Computed values

compound, space group, theory, result
KMgTiCl6, C2/c, r2SCAN+U+rVV10, Nv at 300 K 4.7e+20 cm^-3; VB1–VB2 splitting in the spin channel of the VBM 0.00 eV; absolute VBM↑–VBM↓ separation 1.83 eV
KNaNbF6, C2/c, r²SCAN, Nv at 300 K 1e+21 cm^-3; VB1–VB2 splitting in the spin channel of the VBM 0.00 eV
CrTiVO6, P42nm, r2SCAN+U, Nv at 300 K 1.2e+20 cm^-3; VB1–VB2 splitting in the spin channel of the VBM 0.00 eV; absolute VBM↑–VBM↓ separation 0.63 eV
Gd2V2O7, Fd-3m, r2SCAN+U, Nv at 300 K 1.4e+21 cm^-3; VB1–VB2 splitting in the spin channel of the VBM 0.00 eV; absolute VBM↑–VBM↓ separation 1.25 eV